| crystal | space group | functional | mean atomic volume [A^3/atom] |
|---|---|---|---|
| Y3Ru2Ga4 | C2/m | r2SCAN meta-GGA | 20.0 |
| tetragonal ScRhPd2 | P4/mmm, no. 123 | r2SCAN meta-GGA | 15.4 |